Calculations on VMnIrRh (Pmmm) with r2SCAN (remark: doubtful) yield a lowest Γ-point phonon frequency excluding acoustic modes (imaginary reported as negative) of 136.3 cm^-1.

Calculations on ordered In₀.₂₅Al₀.₇₅P (Amm2) (+2% biaxial strain in the (100) plane, other dimensions held) with PBEsol yield a lowest Γ-point phonon frequency excluding acoustic modes (imaginary reported as negative) of 68.79 cm^-1, an average ε_∞ of 9.053 and a long-wavelength index of refraction (isotropic average) of 3.009.

With PBEsol, we obtain for Na₄IrS₄ (C2/m) (remark: not the ground state) a lowest Γ-point phonon frequency excluding acoustic modes (imaginary reported as negative) of 62.47 cm^-1.

Calculations on Li₇Pt₂ (P3̄1m) with LDA yield a lowest Γ-point phonon frequency excluding acoustic modes (imaginary reported as negative) of 79.83 cm^-1.

Calculations on MgLiP (P4/nmm) with BEEF-vdW yield a lowest Γ-point phonon frequency excluding acoustic modes (imaginary reported as negative) of 163.6 cm^-1.

With PET-OMat-S (machine-learned potential), we obtain for Cu₁₃Co₂ (C2/m) a lowest Γ-point phonon frequency excluding acoustic modes (imaginary reported as negative) of 104.7 cm^-1.

Calculations on GaBN₂ (P4̄m2) with PBEsol yield a lowest Γ-point phonon frequency excluding acoustic modes (imaginary reported as negative) of 337.1 cm^-1, an average ε_∞ of 5.459, a long-wavelength index of refraction (isotropic average) of 2.336 and a signed birefringence (n_ε − n_ω) of 0.071.

Calculations on Rb₂Li₂ZrSe₄ (C222) with r2SCAN yield a lowest Γ-point phonon frequency excluding acoustic modes (imaginary reported as negative) of 29.64 cm^-1.

With PET-OMat-S (machine-learned potential), we obtain for ScAuSnS3 (Cmcm) a lowest Γ-point phonon frequency excluding acoustic modes (imaginary reported as negative) of 22.43 cm^-1.

With PBEsol, we obtain for TaW₄V₄ (I4/mmm) a lowest Γ-point phonon frequency excluding acoustic modes (imaginary reported as negative) of 110.4 cm^-1.

Calculations on Ba2GaNbO6 (P4/mmm) (-2.4% uniaxial strain along [100], other dimensions held) with MACE-MPA-0 (machine-learned potential) yield a lowest Γ-point phonon frequency excluding acoustic modes (imaginary reported as negative) of -84.97 cm^-1.

With SevenNet-l3i5 (machine-learned potential), we obtain for Ca3Ga3Si2SbO14 (P321) a lowest Γ-point phonon frequency excluding acoustic modes (imaginary reported as negative) of 36.16 cm^-1.

With MACE-MPA-0 (machine-learned potential), we obtain for Hf₃ZrO₂Te₂ (P3m1) a lowest Γ-point phonon frequency excluding acoustic modes (imaginary reported as negative) of 47.42 cm^-1.

Calculations on MoAu₅ (P6̄2m) with EAM (force field) yield a lowest Γ-point phonon frequency excluding acoustic modes (imaginary reported as negative) of 49.54 cm^-1.

With SevenNet-l3i5 (machine-learned potential), we obtain for GeSnSTe (R3m) a lowest Γ-point phonon frequency excluding acoustic modes (imaginary reported as negative) of 35.04 cm^-1.

With HSE06, we obtain for Ni₄AgGa (Cmmm) a lowest Γ-point phonon frequency excluding acoustic modes (imaginary reported as negative) of 114.1 cm^-1.

Calculations on V₂Ru (I4/mmm) with HSE12s yield a lowest Γ-point phonon frequency excluding acoustic modes (imaginary reported as negative) of 191.1 cm^-1.

With Stillinger-Weber (force field), we obtain for Cd3Zn5S6Te2 (P3m1) a lowest Γ-point phonon frequency excluding acoustic modes (imaginary reported as negative) of 29.79 cm^-1.

Calculations on Fe₂AuPdNi₄ (P4/mmm) with r2SCAN yield a lowest Γ-point phonon frequency excluding acoustic modes (imaginary reported as negative) of 109.4 cm^-1.

Calculations on SnGe4C (Cm) with PET-OMAD-S (machine-learned potential) yield a lowest Γ-point phonon frequency excluding acoustic modes (imaginary reported as negative) of 62.07 cm^-1.

Calculations on InZrSc5Sn (Amm2) with MACE-MPA-0 (machine-learned potential) yield a lowest Γ-point phonon frequency excluding acoustic modes (imaginary reported as negative) of 94.63 cm^-1.

Calculations on NiAg₃Cu₄ (P2/m) with EAM (force field) yield a lowest Γ-point phonon frequency excluding acoustic modes (imaginary reported as negative) of -28.22 cm^-1.

With GFN1-xTB (tight binding), we obtain for In₄GaYN₆ (P3) a lowest Γ-point phonon frequency excluding acoustic modes (imaginary reported as negative) of 60.52 cm^-1.

Calculations on Al4B3P7 (Imm2) with PET-OMat-S (machine-learned potential) yield a lowest Γ-point phonon frequency excluding acoustic modes (imaginary reported as negative) of 94.68 cm^-1.